First-principles data

1. TaNb$_2$W$_3$C$_5$ (tantalum niobium tungsten carbide) [#8], biaxially strained by +1% in the (010) plane: DFT (r2SCAN) volume 11.8 Å³/atom
2. TaVO$_5$ (tantalum vanadium oxide) [#31], biaxially strained by +3% in the (100) plane: PW91 calculated smallest direct gap 1.892 eV
3. AgAl4 [P-6m2], +1% biaxial strain in the (11-20) plane: EAM (force field) (remark: doubtful: it relaxed to a cell whose proportions differ from the given one's by over 8%) volume 17.1 Å³/atom
4. Os2 Se3 Te1 [#156]: DFT-PBE density of states within about 0.2 eV of the Fermi level 0.731 states/eV per atom